Calculated properties

1. dissociative attachment process e + AuCl(PH3) → Cl + Au(PH3)⁻ in the gas phase: PBE0-D3(BJ)//ωB97X-D3(BJ) (remark: not checked against measurements) reaction threshold energy from thermochemistry at 0 K 3.04 eV
2. gas-phase dissociative electron attachment e⁻ + SnPhCl3 → SnPhCl2⁻ + Cl: ωB97M-V//ωB97X-D3(BJ) (remark: not checked against measurements) reaction threshold energy from thermochemistry at 0 K 0.45 eV